DFT results

formula  space group  system  method  remark  result
cubic magnesium silicide  Fm-3m  Mo on the Mg site, 1 of 16 replaced  WC  -  theoretical E_gap (HOMO-LUMO) 0.000 eV
trigonal B4P3As  P3m1  neutral vacancy on the B sublattice (site 3 of 4), 32 atoms/cell  HSE06  -  theoretical E_gap (HOMO-LUMO) 0.000 eV
trigonal ordered In0.5Ga0.5S0.25Se0.75  P3m1  Cl on the Se site (site 4 of 6), Cl doping level: 16.7%  HSE06+D3(BJ)  -  theoretical E_gap (HOMO-LUMO) 0.000 eV
cubic Hf3Au2Al  Fd-3m  Cu on the Au site, 1 of 8 replaced  SCAN0  -  theoretical E_gap (HOMO-LUMO) 0.000 eV
trigonal Mg3Nb6O11  P-3m1  P on the O site (next to 1 Mg and 3 Nb), 1 of 22 replaced  MS0  -  theoretical E_gap (HOMO-LUMO) 0.000 eV
Hg4S3Se  P3m1  Sb substituting for Se (site 2 of 2), 1 in 6  HSE06  -  theoretical E_gap (HOMO-LUMO) 0.000 eV
monoclinic ordered In0.625Ga0.375P0.5As0.5  Cm  -  WC  -  theoretical E_gap (HOMO-LUMO) 0.164 eV
monoclinic ordered Ge0.875Si0.125  Pm  neutral vacancy on the Ge sublattice (site 4 of 7), 32 atoms/cell  GFN1-xTB (tight binding)  -  theoretical E_gap (HOMO-LUMO) 0.000 eV
monoclinic ZrVO4  P2/c  neutral Zr-on-vanadium antisite, 24 atoms/cell  HISS  -  theoretical E_gap (HOMO-LUMO) 3.852 eV; net spin magnetic moment per cell 3 μB; maximum local spin moment 0.844 μB
BaH4O3  Pmc21  neutral H vacancy (site 3 of 3), 32-atom cell  PBEsol  -  theoretical E_gap (HOMO-LUMO) 0.910 eV
orthorhombic Ge7C  Imm2  -  HSE06  -  theoretical E_gap (HOMO-LUMO) 0.032 eV
CaTl2O4  Cmcm  -  rev-vdW-DF2  -  theoretical E_gap (HOMO-LUMO) 0.063 eV
tetragonal ScZrRuIn  P4mm  -  HSE06  -  theoretical E_gap (HOMO-LUMO) 0.058 eV
Cu2ZnSnS4  Pmn21  Br substituting for S (site 1 of 3), 1 in 16  HISS  -  theoretical E_gap (HOMO-LUMO) 0.823 eV; net spin magnetic moment per cell 1 μB; maximum local spin moment 0.187 μB
triclinic In3Ga4As2Sb5  P1  neutral vacancy on the Sb sublattice (site 4 of 5), 28 atoms/cell  HSE06  -  theoretical E_gap (HOMO-LUMO) 0.000 eV
trigonal B3P2As  P3m1  neutral vacancy on the As sublattice, 24 atoms/cell  PBEsol  doubtful: the moment doesn't fit the electron count, so bands are partly filled on this k-mesh  theoretical E_gap (HOMO-LUMO) 0.000 eV
monoclinic LaGaSbBi  P2_1  Ge on the Bi site, 1 of 8 replaced  r2SCAN  -  theoretical E_gap (HOMO-LUMO) 0.000 eV
monoclinic Cu2HgGeSSe3  Cm  Pt on the Cu site, 1 of 8 replaced  HSE06  -  theoretical E_gap (HOMO-LUMO) 0.000 eV
monoclinic calcium metavanadate  C2/m  Cr on the vanadium site, 1 of 6 replaced  HSE06  -  theoretical E_gap (HOMO-LUMO) 3.292 eV; net spin magnetic moment per cell 1 μB; maximum local spin moment 0.855 μB
wolframite-type nickel molybdate  P2/c  Ti on the Mo site, 1 of 8 replaced  r²SCAN0  not the ground state  theoretical E_gap (HOMO-LUMO) 1.850 eV; net spin magnetic moment per cell 14 μB; maximum local spin moment 1.758 μB
trigonal In2Ga4PSb5  P3m1  As on the Sb site (site 1 of 5), 1 of 20 replaced  HISS  -  theoretical E_gap (HOMO-LUMO) 0.000 eV
triclinic In6GaNAs6  P1  -  TM  -  theoretical E_gap (HOMO-LUMO) 0.000 eV
rhombohedral silver indium selenide  R-3m  Pb on the Ag site, Pb doping level: 25%  SOGGA  -  theoretical E_gap (HOMO-LUMO) 0.000 eV
rhombohedral Ca3Y3AgS8  R-3m  neutral vacancy on the S sublattice (5-fold site), 30 atoms/cell  LDA  -  theoretical E_gap (HOMO-LUMO) 0.153 eV
trigonal ScAl5N6  P3m1  Si on the Al site (site 1 of 5), 1 of 20 replaced  Hartree-Fock  -  theoretical E_gap (HOMO-LUMO) 7.139 eV
SbP5  Cm  -  r²SCAN+rVV10  -  theoretical E_gap (HOMO-LUMO) 0.061 eV
ZrSn3S4Se4  C2/m  Sb substituting for S (next to 3 Sn), 1 in 8  HSE06  -  theoretical E_gap (HOMO-LUMO) 0.000 eV
rhombohedral Sb4Te3  R-3m  Se on the Te site (3-fold site), Se doping level: 16.7%  LDA  -  theoretical E_gap (HOMO-LUMO) 0.121 eV
orthorhombic ordered InP0.125As0.75Sb0.125  Fmm2  neutral P-on-In antisite (next to 4 As), 32 atoms/cell  HSE06  -  theoretical E_gap (HOMO-LUMO) 0.165 eV; net spin magnetic moment per cell 0.000 μB; maximum local spin moment 0.000 μB
trigonal cobalt antimonate  P-31m  neutral Co-on-Sb antisite, 27 atoms/cell  mTASK  not the ground state  theoretical E_gap (HOMO-LUMO) 0.000 eV
cubic Fr2PtCl6  Fm-3m  Se on the Cl site, 1 of 24 replaced  HSE06  -  theoretical E_gap (HOMO-LUMO) 1.563 eV; net spin magnetic moment per cell 1 μB; maximum local spin moment 0.551 μB
trigonal CsMnBiCl6  P312  neutral native Cl interstitial, 27 atoms/cell  HSE06+SOC  -  theoretical E_gap (HOMO-LUMO) 1.717 eV; net spin magnetic moment per cell 13.99 μB; maximum local spin moment 4.574 μB; largest orbital moment magnitude on any atom 0.006 μB